DFT results

- F/Si(100)-(2×1) (1 ML, one F per dimer atom), I atom (in H2ISi; bonded to Si) of reacted SiH2I2 (split into FH2ISi (with F from the slab, with no bond to the surface) and I (on Si)), coverage 0.85 per nm²: r2SCAN ΔSCF on r2SCAN+rVV10 geometries (remark: its lab check passed, but had no case like this; other products may be lower) EB(I 3d5/2) (adsorbate-free surface E_vac = 0, calibrated to one experimental line) 626.01 eV
- C_O near the a-Al2O3/a-InGa3Zn2O8 interface, 1.8 Å into the amorphous InGa3Zn2O8 from interface 1: r²SCAN (remark: one site in one model; one charge is only metastable; includes a wider rearrangement of the stack; an unsure charge correction; its depth differs with its charge; the same calculation in HSE06 missed its lab check) +6/+4 trap level above the valence band edge of amorphous InGa3Zn2O8 3.12 eV
- O vacancy plus Cl close to the interface between SiO2 and a polar face of GaN, 0.7 Å into the amorphous SiO2 from interface 1, the Ga face, (0001), of GaN against SiO2: TASK (remark: one site in one model; includes a wider rearrangement of the stack; the same calculation in HSE06 missed its lab check) trap energy ET − EV for the +1/-1 transition, with respect to the GaN valence band 2.40 eV
- acid hydrolysis of the Ga–N bond in the GaN cluster model GaCl2(H2O)-NHGa(OH)2(H2O) by aqueous H3O⁺, 3 further explicit waters, etchant at 1 mol/L, hydrolysis: ωB97M-V/SMD//B3LYP-D4 (remark: this method missed its lab check; includes the metal's uptake of water; the metal may hold too few waters; forms with a further bridge, which can be much lower, were left out) ΔE_elec of the reactant complex vs. separated reactants -96.3 kJ mol⁻¹, electronic energy of the Ga–N bond-breaking TS with respect to the isolated reactants -21.5 kJ mol⁻¹, electronic energy ΔE of the product complex referenced to the free reactants -125.5 kJ mol⁻¹